Relaxed structures from a DFT study of interstitial H near the interface of SiO2 on Si0.75Ge0.25(001) strained to Si

They can include metastable forms and reference structures, such as a clean host or a free molecule. Learned potentials proposed many of the starting structures, and made any amorphous part.

A periodic cell (Ge40H13O138Si226, charge +1), relaxed in HSE06:
417
Lattice="10.8886 10.8886 0 -10.8886 10.8886 0 0.5327 0.1803 30.2467" pbc="T T T"
O -8.062 8.196 0.166
O 2.823 8.179 0.162
O -2.564 2.702 0.268
O -2.544 13.585 0.27
Si 1.683 7.069 0.591
Si -6.949 9.319 0.638
Si 3.953 9.29 0.642
Si -6.468 14.994 0.626
Si 4.404 15.016 0.645
Si 1.667 17.993 0.613
Si 1.268 12.097 0.722
Si -9.599 12.162 0.709
Si -1.443 3.762 0.847
Si -3.459 7.345 0.808
Si 7.251 12.443 0.772
Si -3.632 12.461 0.786
Si -1.434 14.668 0.844
Si -3.418 18.258 0.777
Si -1.731 19.995 0.756
Si -1.769 9.071 0.922
Si 2.834 5.399 1.854
Si 2.833 16.321 1.864
Si -2.565 5.495 1.994
Si -5.317 8.211 1.969
Si 0.133 8.165 1.991
Si 5.597 8.185 1.955
Si -8.062 10.922 1.977
Si 2.83 10.887 1.982
Si 5.671 13.641 2.047
Si -2.556 16.405 1.984
Si 0.102 19.093 1.978
Si 8.297 10.843 2.103
Si -5.206 13.654 2.063
Si 0.058 2.597 2.179
Si -2.603 10.879 2.153
Si 0.083 13.501 2.163
Si 1.512 4.058 3.314
Si -6.683 6.782 3.282
Si 4.214 6.766 3.263
Si -9.411 9.549 3.349
Si -6.675 12.289 3.325
Si 4.207 12.283 3.321
Si 1.526 14.959 3.318
Si -3.906 4.13 3.403
Si -1.196 6.793 3.389
Si -4.036 9.544 3.433
Si 1.482 9.538 3.366
Si 6.861 9.542 3.41
Si -3.881 15.033 3.401
Si -1.179 17.693 3.381
Si -1.236 12.187 3.531
Si 9.617 12.165 3.519
Si -8.018 8.175 4.67
Si -2.588 8.181 4.727
Si 2.881 8.151 4.668
Si -8.01 13.642 4.718
Si 2.881 13.64 4.716
Ge -5.346 16.331 4.747
Si -2.585 19.07 4.715
Si -2.579 2.748 4.781
Ge 0.155 5.4 4.759
Ge -5.382 10.919 4.798
Ge 5.511 10.906 4.781
Si -2.568 13.646 4.785
Ge 0.153 16.295 4.755
Ge 5.538 16.334 4.75
Ge 0.13 21.709 4.84
Ge 0.137 10.816 4.851
Ge 1.54 6.821 6.138
Si -6.73 9.502 6.144
Si 4.163 9.498 6.136
Ge -3.939 17.724 6.149
Ge 1.54 17.714 6.135
Si -1.224 4.055 6.171
Ge -3.944 6.831 6.156
Si -1.271 9.476 6.194
Ge -9.368 12.279 6.155
Ge -3.949 12.296 6.18
Ge 1.528 12.28 6.161
Ge 6.928 12.29 6.176
Si -1.214 14.95 6.176
Si -6.69 14.964 6.153
Si 4.196 14.963 6.155
Si -1.272 20.364 6.187
Si -2.575 5.421 7.522
Si 2.878 5.436 7.546
Si 0.119 8.149 7.532
Si -5.345 8.196 7.532
Si 5.545 8.193 7.528
Si -8.038 10.87 7.536
Si -2.59 10.88 7.55
Si 2.856 10.864 7.534
Si 8.297 10.879 7.543
Si -5.336 13.647 7.549
Si 5.55 13.644 7.548
Si -2.575 16.313 7.52
Si 2.876 16.328 7.544
Si 0.116 19.04 7.529
Si 0.125 2.726 7.556
Si 0.128 13.614 7.56
Si 1.518 4.063 8.89
Si -1.236 6.789 8.877
Si 4.205 6.831 8.906
Si -3.968 9.531 8.893
Si 1.484 9.507 8.882
Si 6.921 9.53 8.89
Si -6.7 12.271 8.866
Si -1.25 12.26 8.914
Si 4.188 12.269 8.866
Si 9.635 12.259 8.909
Si -3.931 14.968 8.893
Si 1.519 14.953 8.892
Si 6.956 14.965 8.893
Si -1.236 17.68 8.877
Si 4.204 17.719 8.907
Si 1.482 20.395 8.881
Si -2.592 8.157 10.219
Si -2.593 19.046 10.217
Ge 0.122 5.406 10.267
Si 2.849 8.195 10.276
Ge -5.358 10.914 10.266
Ge 0.113 10.858 10.284
Ge 5.532 10.912 10.265
Si -8.005 13.622 10.268
Si -2.59 13.631 10.294
Si 2.884 13.621 10.268
Si 8.298 13.63 10.292
Ge -5.308 16.329 10.28
Ge 0.121 16.295 10.266
Ge 5.58 16.328 10.28
Si 2.848 19.084 10.276
Ge 0.11 21.748 10.282
Si -1.288 9.473 11.633
Si 9.6 9.473 11.631
Si -1.232 4.064 11.69
Ge -3.912 6.828 11.693
Ge 1.514 6.791 11.679
Si -6.725 9.569 11.669
Si 4.164 9.57 11.669
Ge -9.355 12.253 11.67
Ge -3.998 12.304 11.708
Ge 1.534 12.254 11.673
Ge 6.89 12.304 11.707
Si -6.666 14.956 11.678
Si -1.232 14.954 11.692
Si 4.223 14.955 11.678
Ge -3.912 17.717 11.693
Ge 1.514 17.679 11.679
Si 0.148 2.716 13.031
Si 0.046 8.113 13.007
Si -5.34 8.237 12.986
Si 5.549 8.237 12.986
Si -2.657 10.817 12.98
Si 8.23 10.817 12.979
Si 0.148 13.606 13.034
Si 0.046 19.001 13.005
Si -2.553 5.426 13.087
Si 2.918 5.423 13.062
Si -8.029 10.9 13.126
Si 2.86 10.9 13.127
Si -2.553 16.315 13.087
Si 2.918 16.311 13.062
Si -5.36 13.676 13.158
Si 5.529 13.675 13.16
Si -1.276 12.177 14.237
Si 9.613 12.176 14.234
Si 1.424 9.437 14.312
Si 1.424 20.325 14.311
Si 1.554 4.046 14.39
Si 4.263 6.887 14.358
Si -4.012 9.525 14.411
Si 6.876 9.525 14.411
Si 1.556 14.935 14.392
Si 4.263 17.775 14.359
Si -1.249 6.803 14.483
Si -6.715 12.309 14.549
Si -3.914 15.023 14.49
Si 6.975 15.022 14.49
Si -1.249 17.693 14.483
Si 4.173 12.309 14.552
Si 0.009 10.759 15.581
Si 10.899 10.76 15.578
Si 2.808 8.159 15.694
Si -2.514 13.536 15.678
Si 8.376 13.535 15.676
Si 2.809 19.047 15.694
Ge 0.205 5.411 15.786
Ge -5.118 5.748 15.832
Ge 5.771 5.75 15.831
Si -2.632 8.215 15.792
Si 8.258 8.217 15.792
Ge 0.205 16.301 15.786
Si 3.012 2.97 15.936
Ge -5.31 10.918 15.887
Ge 5.579 10.916 15.888
Si 3.012 13.858 15.941
O 1.063 0.894 16.302
O 1.06 11.778 16.313
Si -0.818 3.626 16.951
Si -0.818 14.516 16.95
Si 4.202 4.605 17.064
Si 1.81 6.572 17.101
Si -6.928 9.617 17.083
Si 3.961 9.616 17.085
Si -1.483 9.756 17.072
Si 9.408 9.759 17.072
Si -3.592 12.056 17.131
Si 7.297 12.056 17.128
Si 4.202 15.494 17.069
Si 1.81 17.461 17.102
Si 0.801 2.021 17.436
O 2.308 2.633 17.435
Si 0.797 12.911 17.441
O 2.305 13.521 17.439
Ge -3.957 7.185 17.499
Ge 6.932 7.186 17.498
O 3.021 5.605 17.629
O -2.523 10.91 17.624
O 8.366 10.912 17.623
O 3.021 16.495 17.63
H -7.862 10.547 17.773
H 3.026 10.546 17.774
H -1.267 4.01 18.3
O -5.87 14.872 18.325
H -1.263 14.901 18.3
O 5.018 14.877 18.333
O 1.091 7.215 18.409
O -0.902 8.965 18.385
O -4.083 12.917 18.425
O 6.806 12.92 18.42
O 1.092 18.106 18.41
O -0.901 19.855 18.384
Si -5.553 8.58 18.611
Si 5.334 8.576 18.614
O 0.3 1.252 18.766
O 0.293 12.15 18.775
Si -0.261 7.682 19.145
Si -4.572 14.307 19.09
Si 6.317 14.305 19.093
O -3.346 15.374 19.142
Si -0.26 18.574 19.146
O -3.348 4.487 19.152
O -1.302 6.43 19.189
O -1.301 17.321 19.188
Si -2.879 6.036 19.379
Si -2.877 16.923 19.375
O -4.963 9.875 19.452
O 5.922 9.869 19.456
O -6.129 7.556 19.764
O 4.757 7.55 19.765
Si 0.028 1.271 20.352
Si 0.023 12.163 20.361
O 0.16 8.167 20.629
O -5.055 14.017 20.588
O 5.837 14.003 20.589
O 0.161 19.059 20.629
O -1.561 12.105 20.746
O 9.331 12.1 20.729
O 0.666 2.637 20.895
Si -5.258 10.435 20.946
O 0.664 13.522 20.914
O -3.137 6.341 20.968
Si 5.638 10.425 20.954
O -10.188 10.81 20.957
O 0.692 10.807 20.96
O -6.248 11.704 21.007
O 4.644 11.691 21.024
O -3.138 17.221 20.963
O -7.637 13.889 21.246
O 3.255 13.875 21.242
Si -6.32 7.7 21.369
Si 4.573 7.688 21.372
Si 4.712 13.248 21.457
Si -6.181 13.258 21.451
Si 0.038 9.463 21.581
O -3.857 10.917 21.565
O 7.041 10.909 21.561
O 1.601 15.879 21.644
Si 0.047 20.355 21.585
O 1.583 4.993 21.651
O 3.052 7.282 21.73
O 3.049 18.18 21.723
Si 1.775 3.373 21.795
O -5.962 9.231 21.777
O 4.938 9.216 21.783
O -1.544 9.726 21.83
O 9.356 9.733 21.838
Si -2.303 11.153 21.836
Si 8.594 11.158 21.832
Si 1.785 14.26 21.798
O -5.349 6.722 22.202
O 5.537 6.699 22.199
Si -3.863 6.138 22.403
Si -3.858 17.02 22.402
Si 2.335 6.098 22.559
Si 2.336 16.994 22.553
O -3.906 4.584 22.869
O -3.897 15.466 22.875
O 0.766 9.187 22.988
O -5.673 13.439 22.98
O 5.213 13.442 22.986
O 0.784 20.077 22.986
O 1.512 2.84 23.294
O -2.162 11.818 23.296
O 8.734 11.847 23.278
O 1.533 13.74 23.304
O 3.469 5.267 23.357
O 3.484 16.182 23.353
O -3.16 6.983 23.6
O -3.155 17.871 23.588
O 1.357 6.734 23.671
O 1.34 17.614 23.654
Si -4.686 14.407 23.819
Si 6.206 14.409 23.821
H 1.962 3.247 24.038
H 1.987 14.162 24.037
Si 0.667 8.1 24.168
Si 0.672 18.99 24.167
O -0.855 7.773 24.511
O -0.857 18.684 24.5
Si -2.806 12.111 24.731
Si 8.088 12.112 24.721
O -3.683 13.462 24.663
O 7.213 13.47 24.66
Si 3.919 5.125 24.886
Si -2.291 7.232 24.935
O -5.555 15.251 24.894
O 5.34 15.256 24.896
Si 3.939 16.042 24.881
Si -2.294 18.147 24.926
O -3.703 10.833 25.214
O 7.172 10.832 25.158
O 1.357 8.694 25.491
O 2.753 15.151 25.547
O 1.387 19.55 25.483
O 2.747 4.219 25.556
O 4.049 6.577 25.566
O 4.097 17.49 25.565
O 9.319 12.346 25.742
O -1.568 12.357 25.748
O -2.149 5.836 25.754
O -2.145 16.751 25.75
O -2.915 8.383 25.914
O 7.947 8.399 25.887
O 5.432 8.839 25.963
O -5.434 8.866 26.042
Si 6.873 9.582 26.149
H -8.032 10.618 26.124
H 2.826 10.655 26.147
Si -3.982 9.569 26.187
O 0.772 2.681 26.402
O 0.769 13.613 26.374
Si -6.341 7.671 26.688
Si 4.543 7.665 26.653
Si -8.74 9.452 26.663
Si 2.155 9.457 26.657
Si -0.727 13.184 26.833
Si 2.041 14.501 26.835
Si -0.728 2.239 26.865
Si 2.05 3.557 26.851
O -1.516 3.622 27.211
Si -1.904 5.197 27.22
O -1.522 14.543 27.201
Si -1.911 16.126 27.219
O -7.653 8.397 27.292
O 3.237 8.408 27.275
O 6.902 10.208 27.65
O -7.736 13.503 27.56
O 3.116 13.544 27.56
O -3.856 10.17 27.718
O -5.563 15.034 27.653
O 5.32 15.039 27.676
O 1.638 4.755 27.844
O -5.493 6.834 27.797
O 5.384 6.834 27.769
O 1.078 9.951 27.799
O 1.616 15.696 27.817
O 1.081 20.848 27.77
O -0.687 6.036 27.921
O -0.704 16.951 27.94
O -5.474 12.331 27.985
O 5.333 12.348 28.031
O -3.268 5.391 28.06
O -0.523 12.117 28.073
O 10.34 12.076 28.091
O -3.28 16.283 28.051
Si -6.291 13.708 28.244
Si 4.551 13.736 28.272
Si -4.861 16.343 28.327
Si 6.039 16.338 28.346
Si -4.707 11.123 28.746
Si 6.144 11.131 28.738
Si 0.587 5.522 28.791
H -1.876 9.691 28.84
Si 0.173 10.847 28.76
Si 11.021 10.774 28.792
Si 0.578 16.443 28.797
O -1.068 9.802 29.368
O 9.926 9.756 29.426
O 1.389 6.729 29.511
O -5.756 10.191 29.545
O 1.39 17.625 29.533
H -3.14 7.364 29.595
O 5.11 10.191 29.558
H -3.17 18.198 29.592
O -3.625 11.801 29.728
O 7.219 11.828 29.712
O -6.451 14.007 29.828
O 4.337 14.073 29.844
O 0.018 15.36 29.847
O 0.011 4.476 29.863
H 2.333 13.098 29.88
O -5.115 16.252 29.931
H 2.381 2.406 29.994
O 5.801 16.248 29.953
O -9.917 11.251 30.083
O 0.834 11.168 30.172

A periodic cell (Ge40H13O138Si226, net moment 1 μB), relaxed in HSE06:
417
Lattice="10.8886 10.8886 0 -10.8886 10.8886 0 0.5327 0.1803 30.2467" pbc="T T T"
Si -3.926 13.05 0.142
O -8.049 8.186 0.185
O 2.814 8.201 0.174
O -2.56 2.711 0.274
O -2.372 13.521 0.285
Si 1.645 7.118 0.61
Si 3.945 9.311 0.645
Si 4.42 15.015 0.642
Si 1.673 17.991 0.61
Si -1.773 9.128 0.749
Si -6.93 9.305 0.656
Si -9.605 12.149 0.707
Si 1.298 12.15 0.721
Si -6.512 15.066 0.663
Si -3.435 7.373 0.783
Si 7.251 12.453 0.77
Si -3.418 18.256 0.782
Si -1.732 19.992 0.755
Si -1.444 3.779 0.854
Si -1.349 14.67 0.868
Si 2.797 5.453 1.879
Si 2.83 16.306 1.861
Si -2.566 5.521 1.99
Si -5.298 8.189 1.973
Si 0.072 8.225 1.97
Si 5.593 8.195 1.952
Si -8.056 10.917 1.97
Si 2.831 10.911 1.988
Si -5.186 13.676 2.031
Si -2.537 16.4 1.974
Si 0.106 19.093 1.974
Si 8.3 10.848 2.097
Si 5.683 13.652 2.059
Si 0.066 2.606 2.175
Si -2.617 10.797 2.162
Si 0.104 13.488 2.211
Si 1.514 4.066 3.322
Si -6.68 6.77 3.275
Si 4.204 6.791 3.273
Si -9.405 9.549 3.348
Si 1.464 9.55 3.348
Si -6.647 12.283 3.292
Si 4.216 12.29 3.328
Si 1.539 14.956 3.341
Si -3.89 4.143 3.404
Si -1.185 6.807 3.381
Si 6.864 9.547 3.407
Si -3.875 15.039 3.385
Si -1.173 17.694 3.379
Si -4.03 9.51 3.452
Si -1.296 12.184 3.496
Si 9.624 12.17 3.513
Si -8.012 8.168 4.666
Si -2.583 8.158 4.745
Si 2.868 8.178 4.668
Si -7.985 13.641 4.696
Si 2.893 13.639 4.734
Ge -5.345 16.338 4.731
Si -2.582 19.072 4.71
Si -2.571 2.752 4.781
Ge 0.149 5.407 4.757
Ge 0.108 10.826 4.826
Ge -5.375 10.909 4.786
Ge 5.518 10.91 4.784
Si -2.579 13.649 4.782
Ge 0.157 16.297 4.76
Ge 5.539 16.329 4.753
Ge 0.134 21.711 4.834
Ge 1.539 6.826 6.133
Si -6.729 9.503 6.139
Si 4.16 9.507 6.136
Ge -9.353 12.281 6.14
Ge 1.511 12.277 6.15
Si -6.683 14.967 6.143
Ge -3.94 17.725 6.142
Ge 1.542 17.717 6.137
Si -1.218 4.057 6.173
Ge -3.943 6.817 6.17
Si -1.274 9.477 6.191
Ge -3.956 12.295 6.174
Ge 6.936 12.293 6.176
Si -1.218 14.949 6.171
Si 4.204 14.963 6.167
Si -1.267 20.366 6.184
Si 0.137 2.725 7.548
Si -2.574 5.41 7.532
Si 2.881 5.439 7.536
Si -5.344 8.195 7.53
Si 0.119 8.153 7.53
Si 5.545 8.196 7.522
Si -8.038 10.868 7.532
Si -2.592 10.882 7.546
Si 2.847 10.869 7.53
Si 8.302 10.88 7.542
Si -5.337 13.648 7.545
Si -2.577 16.314 7.516
Si 2.878 16.33 7.547
Si 0.118 19.042 7.53
Si 0.126 13.616 7.557
Si 5.557 13.642 7.555
Si 1.523 4.065 8.885
Si -1.236 6.791 8.876
Si 4.207 6.832 8.901
Si -3.968 9.531 8.891
Si 1.485 9.507 8.881
Si 6.922 9.531 8.887
Si -6.701 12.272 8.862
Si -1.252 12.261 8.911
Si 4.184 12.27 8.864
Si 9.644 12.26 8.905
Si -3.931 14.968 8.89
Si 1.518 14.954 8.89
Si 6.96 14.959 8.904
Si -1.237 17.681 8.874
Si 4.205 17.722 8.909
Si 1.483 20.397 8.881
Si -2.592 8.157 10.218
Si -2.593 19.046 10.216
Ge 0.124 5.406 10.263
Si 2.85 8.195 10.274
Ge -5.359 10.914 10.263
Ge 0.111 10.859 10.282
Ge 5.53 10.911 10.261
Si -8.004 13.623 10.266
Si -2.59 13.632 10.291
Si 2.883 13.623 10.268
Si 8.305 13.625 10.296
Ge -5.308 16.329 10.277
Ge 0.12 16.296 10.264
Ge 5.581 16.328 10.281
Si 2.848 19.086 10.277
Ge 0.112 21.748 10.283
Si -1.287 9.473 11.632
Si 9.6 9.473 11.632
Si -1.229 4.065 11.691
Ge -3.912 6.829 11.693
Ge 1.515 6.79 11.678
Si -6.725 9.571 11.669
Si 4.165 9.568 11.668
Ge -9.354 12.254 11.671
Ge -3.999 12.305 11.705
Ge 1.534 12.254 11.671
Ge 6.892 12.3 11.707
Si -6.665 14.957 11.677
Si -1.232 14.954 11.69
Si 4.223 14.956 11.679
Ge -3.912 17.717 11.691
Ge 1.512 17.68 11.678
Si 0.149 2.717 13.033
Si 0.047 8.111 13.005
Si -5.341 8.237 12.986
Si 5.549 8.236 12.986
Si -2.658 10.817 12.978
Si 8.23 10.814 12.981
Si 0.147 13.606 13.032
Si 0.045 19.001 13.006
Si -2.552 5.426 13.086
Si 2.919 5.422 13.062
Si -8.029 10.901 13.126
Si 2.86 10.899 13.125
Si -2.553 16.315 13.086
Si 2.917 16.311 13.062
Si -5.36 13.676 13.158
Si 5.53 13.674 13.158
Si -1.277 12.177 14.235
Si 9.613 12.176 14.235
Si 1.425 9.436 14.311
Si 1.423 20.325 14.312
Si 1.556 4.046 14.392
Si 4.263 6.886 14.36
Si -4.013 9.525 14.411
Si 6.876 9.522 14.414
Si 1.554 14.935 14.391
Si 4.262 17.776 14.359
Si -1.249 6.803 14.483
Si -3.914 15.023 14.49
Si 6.976 15.022 14.49
Si -1.25 17.692 14.484
Si -6.715 12.309 14.55
Si 4.174 12.307 14.55
Si 0.009 10.759 15.579
Si 10.897 10.758 15.581
Si 2.808 8.158 15.696
Si -2.513 13.535 15.678
Si 8.376 13.534 15.678
Si 2.807 19.047 15.696
Ge 0.205 5.41 15.787
Ge -5.119 5.749 15.831
Ge 5.771 5.749 15.833
Si -2.633 8.215 15.792
Si 8.255 8.213 15.796
Ge 0.204 16.3 15.787
Si 3.013 2.97 15.939
Ge -5.31 10.917 15.887
Ge 5.577 10.914 15.889
Si 3.011 13.857 15.937
O 1.06 0.889 16.312
O 1.061 11.78 16.308
Si -0.817 3.624 16.952
Si -0.818 14.514 16.952
Si 4.202 4.605 17.066
Si 1.809 6.572 17.103
Si -6.927 9.617 17.085
Si 3.962 9.612 17.089
Si -1.483 9.757 17.07
Si 9.406 9.755 17.072
Si -3.592 12.056 17.13
Si 7.296 12.054 17.128
Si 4.201 15.493 17.065
Si 1.808 17.46 17.103
Si 0.8 2.02 17.441
O 2.308 2.631 17.437
Si 0.8 12.908 17.439
O 2.307 13.52 17.437
Ge -3.959 7.185 17.5
Ge 6.932 7.181 17.505
O 3.021 5.605 17.63
O -2.523 10.911 17.623
O 8.366 10.909 17.624
O 3.02 16.493 17.629
H -7.861 10.547 17.774
H 3.027 10.542 17.779
H -1.264 4.009 18.302
O -5.87 14.874 18.329
H -1.266 14.898 18.301
O 5.017 14.872 18.328
O 1.091 7.215 18.411
O -0.902 8.964 18.382
O -4.084 12.917 18.424
O 6.804 12.917 18.421
O 1.089 18.101 18.412
O -0.903 19.851 18.384
Si -5.555 8.579 18.615
Si 5.335 8.572 18.62
O 0.302 1.257 18.776
O 0.299 12.141 18.771
O -3.348 4.484 19.142
Si -0.262 7.683 19.146
Si -4.576 14.303 19.096
Si 6.315 14.304 19.091
Si -0.262 18.571 19.15
O -1.303 6.43 19.185
O -3.349 15.37 19.155
O -1.304 17.318 19.194
Si -2.879 6.032 19.378
Si -2.88 16.919 19.387
O -4.964 9.871 19.458
O 5.925 9.867 19.458
O 4.761 7.548 19.773
O -6.137 7.555 19.764
Si 0.023 1.271 20.361
Si 0.028 12.159 20.358
O 0.154 8.169 20.628
O -5.064 14.003 20.589
O 5.835 14.005 20.587
O 0.158 19.059 20.631
O -1.557 12.103 20.735
O 9.325 12.097 20.729
O 0.656 2.635 20.914
O 0.67 13.522 20.901
O -3.135 6.329 20.966
Si -5.252 10.427 20.957
Si 5.633 10.427 20.954
O -10.196 10.807 20.965
O 0.696 10.806 20.96
O -6.25 11.69 21.023
O 4.64 11.694 21.012
O -3.138 17.219 20.974
O -7.646 13.871 21.245
O 3.255 13.88 21.243
Si -6.318 7.689 21.372
Si 4.573 7.689 21.381
Si -6.187 13.247 21.46
Si 4.711 13.249 21.456
Si 0.04 9.463 21.589
O -3.85 10.917 21.564
O 7.034 10.912 21.566
O 1.594 15.879 21.645
Si 0.039 20.352 21.591
O 1.591 4.989 21.655
O 3.054 7.276 21.734
O 3.049 18.175 21.729
Si 1.774 3.369 21.807
O -5.948 9.215 21.784
O 4.929 9.221 21.783
O -1.539 9.733 21.837
O 9.347 9.729 21.836
Si -2.296 11.161 21.839
Si 8.589 11.157 21.836
Si 1.782 14.26 21.798
O -5.352 6.696 22.19
O 5.544 6.712 22.212
Si -3.862 6.122 22.404
Si -3.857 17.016 22.416
Si 2.336 6.095 22.569
Si 2.332 16.989 22.559
O -3.903 4.566 22.864
O -3.91 15.459 22.872
O 0.774 9.181 22.988
O -5.687 13.44 22.988
O 5.217 13.43 22.983
O 0.771 20.073 22.992
O 1.516 2.841 23.307
O -2.151 11.848 23.285
O 8.737 11.846 23.28
O 1.523 13.73 23.296
O 3.47 5.266 23.367
O 3.474 16.167 23.355
O -3.167 6.968 23.597
O -3.145 17.852 23.606
O 1.35 6.729 23.67
O 1.338 17.615 23.658
Si -4.694 14.404 23.828
Si 6.206 14.398 23.822
H 1.97 14.139 24.042
H 1.963 3.25 24.052
Si 0.662 8.097 24.174
Si 0.669 18.988 24.179
O -0.867 7.768 24.485
O -0.858 18.676 24.519
Si -2.803 12.11 24.729
Si 8.095 12.107 24.728
O -3.692 13.457 24.663
O 7.212 13.46 24.664
Si 3.918 5.129 24.902
Si -2.298 7.233 24.934
O 5.336 15.249 24.889
O -5.555 15.254 24.902
Si 3.923 16.015 24.886
Si -2.291 18.131 24.951
O -3.702 10.818 25.16
O 7.188 10.822 25.161
O 1.35 8.678 25.494
O 2.747 15.101 25.536
O 1.388 19.558 25.487
O 2.748 4.218 25.565
O 4.048 6.585 25.571
O 4.056 17.46 25.575
O 9.329 12.345 25.742
O -2.147 5.835 25.752
O -1.579 12.368 25.751
O -2.133 16.739 25.777
O -2.933 8.381 25.891
O 7.942 8.387 25.901
O -5.447 8.831 25.955
O 5.429 8.85 25.953
Si -4.007 9.566 26.15
H -8.042 10.633 26.122
H 2.814 10.647 26.103
Si 6.872 9.577 26.156
O 0.775 2.686 26.411
O 0.745 13.615 26.401
Si -6.342 7.666 26.661
Si 4.528 7.687 26.654
Si -8.734 9.46 26.667
Si 2.127 9.477 26.661
Si 2.025 14.491 26.844
Si -0.725 2.241 26.872
Si 2.05 3.565 26.866
Si -0.744 13.155 26.878
O -1.518 3.62 27.209
Si -1.905 5.199 27.22
O -1.546 14.525 27.245
O -7.639 8.411 27.282
O 3.228 8.431 27.269
Si -1.927 16.108 27.253
O -3.972 10.194 27.648
O -7.745 13.509 27.582
O 3.103 13.555 27.591
O 6.903 10.207 27.655
O 5.304 15.05 27.662
O -5.622 15.08 27.678
O 1.635 4.769 27.848
O -5.485 6.841 27.77
O 5.378 6.87 27.772
O 1.073 9.982 27.782
O 1.616 15.727 27.785
O 1.088 20.85 27.779
O -0.69 6.032 27.923
O 5.339 12.35 27.997
O -0.725 16.931 27.989
O -3.275 5.374 28.052
O -0.552 12.096 28.094
O 10.343 12.073 28.095
O -5.495 12.367 28.09
O -3.31 16.303 28.057
Si -6.317 13.745 28.301
Si 4.558 13.736 28.263
Si 6.033 16.345 28.334
Si -4.892 16.376 28.348
Si 6.141 11.142 28.733
Si 0.585 5.537 28.799
Si 0.118 10.793 28.804
Si 11.016 10.767 28.798
Si -4.71 11.105 28.759
Si 0.599 16.456 28.8
H -3.903 14.1 29.311
O 9.916 9.744 29.419
O -0.983 9.771 29.423
O 1.388 6.737 29.523
O 1.411 17.658 29.507
H -3.193 7.306 29.6
O -5.759 10.172 29.56
O 5.107 10.21 29.56
H -3.166 18.204 29.596
O 7.211 11.85 29.705
O -3.599 11.718 29.776
O 4.403 14.045 29.845
O 0.013 4.483 29.868
O -6.538 14.091 29.87
O 0.12 15.383 29.895
O 5.784 16.26 29.94
H 2.358 2.366 29.96
O 5.725 5.433 29.953
H 2.385 13.272 29.997
O -9.945 11.231 30.109
O 0.947 11.256 30.105
